Simulation summary

| compound | symmetry | case | method | remark | result | observed |
|---|---|---|---|---|---|---|
| MoN | P63/mmc | O substituting for N, 6.25% O | GGA-PBEsol | - | electronic density of states near the Fermi level (within about 0.4 eV) 0.444 states/eV per atom | - |
| TiPtSiGe | Pmn2₁, #31 | (100) surface, slab thickness = 5.4 Å | r²SCAN | doubtful: it includes the strain energy of another functional's geometry | surface energy γ 1.64 J/m² | - |
| ferroelectric LiTaO₃ | - | (11-20) surface, slab thickness = 10.3 Å | SevenNet-0 (machine-learned potential) | - | surface energy γ 1.14 J/m² | - |
| Mg₂CdZnO₄ | P4mm, #99 | (110) surface, slab thickness = 6.6 Å | GGA-PBEsol | - | theoretical direct band gap 1.932 eV | - |
| HfZrS2Te2 | - | sheet | GGA-PBEsol | - | electronic density of states near the Fermi level (within about 0.4 eV) 0.175 states/eV per atom | - |
| cubic SbNa₃ | - | (110) surface, slab thickness = 10.7 Å | HSE06@PBE | - | E_vac − E_CBM 2.80 eV | SbNa3 (P63/mmc): electron affinity 2.1 eV |
| β-GaSe | P6₃/mmc, #194 | substitutional germanium impurity at the gallium site, -0.8% biaxial strain in the (0001) plane, 1/16 doping | r2SCAN+D3(BJ) | doubtful: the moment doesn't fit the electron count, so bands are partly filled on this k-mesh | total magnetic moment per cell 0.556 μ_B; largest atomic spin magnetic moment 0.074 μ_B | - |
| Ti | Fm-3m, #225 | - | DFT-LDA | - | electronic density of states near the Fermi level (within about 0.2 eV) 1.748 states/eV per atom; Fermi velocity averaged over the Fermi surface 3.415 10⁵ m/s | - |
| fcc Ag | - | neutral silver self-interstitial, 27 atoms/cell | SCC-DFTB (tight binding) | - | electronic density of states near the Fermi level (within about 0.4 eV) 0.349 states/eV per atom | - |
| LiSc₂AuO₄ | C2/m, #12 | - | GGA-PBE | - | density 5.460 g cm⁻³; average distance from each atom to its closest neighbor 1.993 Å; mean bond length at the Li site for 2-fold coordination 1.898 Å | - |
| NiPS₄ | C2/m, #12 | isolated sheet, 2-layer | rVV10 | doubtful: differences from other cells or methods may come from unequal k-meshes, smearings or other settings | degree of spin polarisation around EF 57.22 % | - |
| YScIn₂N₄ | Pmmm, #47 | - | GGA-PBEsol | - | a-axis length 3.284 Å; lattice constant b 4.705 Å; unit-cell edge length c 6.584 Å | - |
| HfSiO₄ | Cmmm, #65 | - | WC | - | theoretical largest energy gap near the Fermi level 1.818 eV; theoretical energy gap between occupied and unoccupied states 1.818 eV | HfSiO4 (amorphous): band gap 6.0 eV |
| TaVC₂ | R-3m, #166 | - | GGA-PBEsol | - | electronic density of states near the Fermi level (within about 0.4 eV) 0.417 states/eV per atom | - |
| Ti₂SeS | P-6m2, #187 | (11-20) surface, slab thickness = 6.6 Å | r²SCAN | - | theoretical band gap 0.00 eV | - |
| Ga₂O₃ | R-3, #148 | - | GGA-PBE | - | a-axis length 5.093 Å; unit-cell edge length c 14.09 Å; density 5.899 g cm⁻³; average distance from each atom to its closest neighbor 1.938 Å; shortest interatomic distance d_min 1.917 Å | Ga2O3 (hexagonal): density 6440 kg/m³ |
| Ru | Fm-3m | Co substituting for Ru, 1 in 27 | GGA-PBEsol | - | electronic density of states near the Fermi level (within about 0.4 eV) 1.034 states/eV per atom | - |
| CuGeAs | F-43m, #216 | neutral nitrogen interstitial, 24 atoms/cell | DFT-LDA | - | electronic density of states near the Fermi level (within about 0.4 eV) 0.327 states/eV per atom | - |
| SnGe₃O₈ | P2, #3 | - | r²SCAN | - | a-axis length 4.434 Å; lattice constant b 5.432 Å; unit-cell edge length c 4.903 Å | - |
| Ni₆Al₇In₂ | R3, #146 | - | PET-OMat-S (machine-learned potential) | - | cell volume per atom 14.7 Å^3/atom | - |
| PbCdTe₂O₆ | Pm, #6 | - | GGA-PBEsol | - | E_f -1.10 eV atom⁻¹ | - |
| InAl2N3 | P3m1 | (11-20) surface, 8.1 Å film | HSE06@PBE | - | theoretical direct band gap 2.135 eV | - |
| Hg₃S₂Se | Cm, #8 | (010) surface, slab thickness = 19.0 Å | PBE+D3 | - | theoretical band gap 0.17 eV | - |
| Y₂Sc₃N₅ | C2/m, #12 | substitutional oxygen impurity at the nitrogen site (next to 3 Sc and 3 Y), 1 out of 15 | GGA-PBEsol | doubtful | substitution energy E_sub -3.36 eV | - |
| MgZnO₂ | - | (001) slab, thickness ~11 Å, Cu replacing the outermost Zn atoms | GGA-PBEsol | - | electronic density of states near the Fermi level (within about 0.2 eV) 0.227 states/eV per atom | - |
| β-Si₃N₄ | - | neutral silicon vacancy, 28 atoms/cell | DFT-LDA | - | mean outward relaxation of the nearest neighbours around the defect 0.129 Å; largest displacement magnitude among host-lattice atoms 0.181 Å | - |
| Ti₃WCN | Imm2, #44 | (010) surface, slab thickness = 6.4 Å | r2SCAN+SOC | - | E_vac − EF 3.62 eV | - |
| Al₂Si₂O₇ | C2/c, #15 | (001) surface, slab thickness = 8.8 Å | optB88-vdW | - | IP 7.18 eV | - |
| BaMg₂Bi₂ | P-3m1, #164 | neutral barium vacancy, 30-atom simulation cell, +1.5% equibiaxial strain parallel to (0001) | GGA-PBE | - | mean outward relaxation of the nearest neighbours around the defect -0.062 Å; largest displacement magnitude among host-lattice atoms 0.072 Å | - |
| Ni2Cu3 | R-3m | Pt substituting for Ni, 7.14% Pt | DFT-LDA | - | electronic density of states near the Fermi level (within about 0.4 eV) 0.836 states/eV per atom | - |
| HfTiNbN₃ | Imm2, #44 | neutral hafnium vacancy, 30 atoms/cell | GGA-PBEsol | - | mean outward relaxation of the nearest neighbours around the defect 0.045 Å; largest displacement magnitude among host-lattice atoms 0.193 Å | - |
| YScInN3 | Imm2 | - | mBJ | - | theoretical largest energy gap near the Fermi level 2.103 eV; theoretical energy gap between occupied and unoccupied states 2.103 eV | - |